Calculated properties

| Compound | Symmetry | Method | Incompressibility [GPa] |
|---|---|---|---|
| TcBe3 | P4/mmm | r2SCAN meta-GGA | 181 |
| Sc4TaN5 (scandium tantalum nitride) | Immm | r2SCAN meta-GGA | 242 |
| CrSbF10 | P21/c | r2SCAN+U | 9 |
| Sr3Cu4Ge4 (strontium copper germanide) | Immm | r2SCAN meta-GGA | 68 |
| C2H4O2N2 | P21/c | r2SCAN+rVV10 | 18 |
| Ni7PtSi8 (nickel platinum silicide) | P-1 | DFT (PBEsol) | 186 |
| AgGe32Si31 | P-43m | r2SCAN meta-GGA | 82 |
| intermetallic Pd3Ga | Pm-3m | r2SCAN meta-GGA | 177 |
| La4AuTe3 (lanthanum gold telluride) | Cmmm | r2SCAN+rVV10 | 59 |
| GeSiTe3 | P-31m | r2SCAN meta-GGA | 22 |
| Ti4AlC3 | P63/mmc | r2SCAN meta-GGA | 183 |
| Ba2In2O5 (barium indate) | P21/c | r2SCAN meta-GGA | 57 |